Calculated properties

| Crystal | Space group | Functional | Net moment [μB per atom] |
|---|---|---|---|
| Ag13Ta12N11 | #187 | r2SCAN | 0.00 |
| LiLa2TaO6 | #14 | HSE06 | 0.00 |
| TaRh6Tl5 | #65 | r2SCAN | 0.00 |
| Tl2Si2O7 | #14 | r2SCAN | 0.00 |